Simulation summary

Compound	Space group	System	Theory	Remark	Theoretical electronic band gap [eV]	experiment
lithium strontium copper antimonide LiSr2CuSb2	#187	on the lattice of LiSr2CuAs2	vdW-DF-C09	doubtful: the gap is so narrow that the bands may be crossed or inverted	0.12	-
Sc2NiPd	P4/mmm	-	HSE06	-	0.00	-
calcium lanthanum niobium oxide Ca2LaNbO6	#146	-2% biaxial strain in the (0001) plane	r2SCAN	-	4.21	-
β-cristobalite silica	#122	+1.5% shear strain between [110] and [001]	evGW0@r²SCAN	-	9.47	unstrained SiO2 (phase not stated): band gap = 9.0 eV (indirect)
TaSe2H	#160	on the lattice of TaS2H	r²SCAN+rVV10	-	1.48	-
HfZr2Se3Te3	P31m	-	HSE06+D3(BJ)	doubtful	0.21	-
rubidium strontium osmium oxide Rb2SrOsO6	#225	on the lattice of K2SrOsO6	HSE06	-	2.12	-
titanium zinc silicide Ti6ZnSi	#200	-	r2SCAN	-	0.00	-
SrGa2S2Se2	Cccm	-	optB86b-vdW	-	2.16	-
potassium lithium palladium oxide KLiPdO2	#12	-	HSE06	-	2.84	-
chalcostibite CuSbS2	Pnma	-	mBEEF	-	0.98	band gap = 1.5 eV (approximate)
titanium tantalum carbide Ti2TaC3	#71	-	HISS	-	0.00	-
Ag2Al2S2TeSe	P1	-	HSE06	-	2.46	-
CdZnSi2SbP3	P1	-	HSE06	-	1.60	-
SrRuIrSe6	P312	-	r2SCAN	-	0.00	-
TaTiGe	P-62m	on the lattice of ZrTiGe	r²SCAN+rVV10	-	0.00	-